HSE predicts that Ga incorporated on the Sn sublattice (Ga(Sn)) in intermetallic Ag₅InSn in P4/mmm (1 of 4 replaced) (remark: doubtful) has a substitution energy of 0.1 eV. r2SCAN+rVV10 gives Cu substituting for Mn in V2MoMn in P4/mmm (1 in 8) a substitution energy of 0.8 eV. HSE gives N incorporated on the O sublattice (N(O)) in scandium palladium oxide Sc₃PdO in Cmcm (1 of 6 replaced) a substitution energy of 2.2 eV. r2SCAN+SOC predicts that Ge substituting for Sn in CaMgSn in P4/nmm (1 in 8) (remark: doubtful: it includes the strain energy of another functional's geometry) has a substitution energy of 0.1 eV. OFR2 predicts that I incorporated on the Te sublattice (I(Te)) in ordered ScTe₀.₅Se₀.₅ in P6₃/mmc (1 of 8 replaced) (remark: doubtful: it includes the strain energy of another functional's geometry) has a substitution energy of 1.0 eV. r²SCAN predicts that Ca incorporated on the Cd sublattice (Ca(Cd)) in chalcopyrite CdGeP₂ (1 of 8 replaced) has a substitution energy of -1.1 eV. GGA-PBEsol gives Li incorporated on the Au sublattice (Li(Au)) in intermetallic TmNi₄Au in F4̄3m (1 of 4 replaced) (remark: doubtful: the cells may be in different spin or electronic states, so their differences needn't come from the stated change) a substitution energy of 0.2 eV. HSE predicts that Se incorporated on the As sublattice (Se(As)) (site 1 of 3) in Al3 As3 In5 P5 in P3m1 (1 of 9 replaced) (remark: doubtful: it includes the strain energy of another functional's geometry) has a substitution energy of 0.4 eV. r²SCAN gives Pb incorporated on the Sb sublattice (Pb(Sb)) (5-fold site) in lanthanum copper antimonide LaCu₂Sb₂ in Cmme (1 of 12 replaced) (remark: doubtful) a substitution energy of 0.7 eV. MACE-MPA-0 (machine-learned potential) gives Ge incorporated on the Bi sublattice (Ge(Bi)) in yttrium bismuth oxide Y₂BiO₂ in I4/mmm (1 of 5 replaced) a substitution energy of 0.9 eV. HSE predicts that In incorporated on the Pd sublattice (In(Pd)) in palladium telluride PdTe₅ in P2/m (1 of 4 replaced) has a substitution energy of 0.7 eV. r2SCAN+D3(BJ)-ATM gives Mo incorporated on the Hg sublattice (Mo(Hg)) in stannite-type Cu₂HgSnTe₄ (1 of 4 replaced) a substitution energy of 1.8 eV.